Compound; Space group; Functional; Remark; E_f [eV atom⁻¹]
Mg2RuCd; Imm2; HSE; doubtful: it includes the strain energy of another functional's geometry; -0.01
PbSnZnBeAs4; I-4, No. 82; vdW-DF2; -; -0.12
WGe5C6; C222; GGA-PBEsol; -; 0.58
Li4BaAs2; R-3m; r²SCAN; -; -1.01
Sc3Ir2Ag; Cmmm; r2SCAN-L; doubtful: it includes the strain energy of another functional's geometry; -0.81
Cu2ZrYGe2; P-6m2, No. 187; SOGGA11; -; -0.75
Mo2BSi; P6_3/mmc, No. 194; GGA-PBEsol; -; -0.37
Cd6MgSe6Te; R3m, No. 160; PET-OMat-S+D3(BJ) (machine-learned potential); -; -0.59